Computed values

compound, space group, functional, ΔE_f [eV/atom]
KNa4GaO4, No. 61, r2SCAN, -1.71
Y5Si2Bi, I4/mcm, r2SCAN, -0.80